Computed values

Crystal	Symmetry	Functional	Compression modulus [GPa]	measured
Sr3Ca2O5	No. 12	rigid-ion Morse (force field)	89	-
pyrochlore Lu2Zr2O7	Fd-3m	SevenNet-l3i5 (machine-learned potential)	166	-
Fe3CoPdNi	Amm2	EAM (force field)	146	-
NbW7C8	No. 225	PET-OMat-S (machine-learned potential)	378	-
HfW2TiO8	Cmmm	PET-MAD-S 1.6 (machine-learned potential)	246	-
Cd2SeS	No. 8	PET-OMAD-S (machine-learned potential)	55	-
VMnSi4	C2/m	MACE-MPA-0 (machine-learned potential)	194	-
Ti4CrWN6	No. 12	PET-OMat-S (machine-learned potential)	259	-
B1 YN	-	LDA	181	-
diamond-cubic Ge	No. 227	SevenNet-0 (machine-learned potential)	43	bulk modulus 77.8 GPa
β-HgS	-	LDA	67	HgS (cinnabar): bulk modulus 19.4 GPa (isothermal, powder XRD)
Ta2C	P-31m	PBEsol	285	-